DFT results

hexagonal CaLaIn (space group P6$_{3}$/mmc, No. 194)
functional: DFT-r2SCAN
formation enthalpy: -0.57 eV atom⁻¹

orthorhombic Ba$_{7}$SnNb$_{16}$O$_{48}$ (space group Fmm2, No. 42)
functional: r2SCANh
formation enthalpy: -3.03 eV atom⁻¹

monoclinic BaSn$_{2}$Cl$_{6}$ (space group P2$_{1}$/c, No. 14)
functional: HSE06+D3
formation enthalpy: -1.76 eV atom⁻¹

FeCo6Al5 (space group P-3m1)
functional: DFT-r2SCAN
formation enthalpy: -0.47 eV atom⁻¹

orthorhombic Hf$_{4}$O (space group Cmce, No. 64)
functional: r2SCAN+rVV10
formation enthalpy: -1.21 eV atom⁻¹

monoclinic Ba$_{2}$Hf$_{3}$S$_{8}$ (space group C2/m, No. 12)
functional: r2SCAN+rVV10
formation enthalpy: -2.03 eV atom⁻¹

VSbO5 (space group C2/c)
functional: r2SCAN+U
formation enthalpy: -1.94 eV atom⁻¹

cubic Ni$_{7}$Zn$_{6}$Ge$_{2}$ (space group Fd$\bar{3}$m, No. 227)
functional: DFT-r2SCAN
formation enthalpy: -0.23 eV atom⁻¹

triclinic CaHg$_{7}$Zn$_{8}$S$_{16}$ (space group P1, No. 1)
functional: r2SCANh
formation enthalpy: -0.71 eV atom⁻¹

α-Fe2O3 (space group R-3c)
functional: r2SCAN+U+rVV10
formation enthalpy: -1.72 eV atom⁻¹
measured: formation enthalpy -824.2 kJ/mol (haematite, 298.15 K)

monoclinic C$_{5}$H$_{9}$O$_{2}$N (space group P2$_{1}$/c, No. 14)
functional: r2SCAN+rVV10
formation enthalpy: -0.39 eV atom⁻¹

rhombohedral Na$_{2}$Pb$_{3}$Br$_{8}$ (space group R$\bar{3}$m, No. 166)
functional: r2SCAN+rVV10
formation enthalpy: -1.23 eV atom⁻¹

Hg(SH)Cl (space group P63mc)
functional: r2SCAN+rVV10
formation enthalpy: -0.39 eV atom⁻¹

rhombohedral Tl$_{2}$SbAsO$_{6}$ (space group R3, No. 146)
functional: r2SCAN+rVV10
formation enthalpy: -1.35 eV atom⁻¹

tetragonal Ti$_{2}$WSi$_{2}$ (space group P4/mbm, No. 127)
functional: DFT-PBEsol
formation enthalpy: -0.74 eV atom⁻¹

tetragonal Nb$_{8}$Ni$_{2}$PdSb$_{4}$ (space group I$\bar{4}$2m, No. 121)
functional: DFT-PBEsol
formation enthalpy: -0.33 eV atom⁻¹